Computed values

[r2SCAN+U] (100) MnSc2O4 surface (Fd-3m, cubic), terminated by a half-occupied layer of Mn, with 2 O beneath: ESS − EV (filled surface states) = 0.51 eV, E_CBM − ESS (lowest unoccupied surface state) = 0.55 eV, mean in-plane tensile surface stress = -0.6 N/m
[r2SCAN+rVV10] MgSe0.489S0.511 (F-43m), random alloy: alloy mixing energy E_mix = 5.6 meV atom⁻¹, regular solution parameter Ω = 0.045 eV per shared site, crystallographic density Dx = 2.72 g/cm³, excess volume over the linear Vegard interpolation between end members = -0.1 %
[r²SCAN] ordered TiGe0.25Si1.75 (I2_12_12_1, orthorhombic), neutral point defect V_Ge, Ge-rich: ΔEf = 2.16 eV
[r2SCAN+rVV10] (101) AgCuSnTe3 surface (P2_1/m, monoclinic), Sn-terminated, with Te beneath: surface energy σ = 0.40 J/m²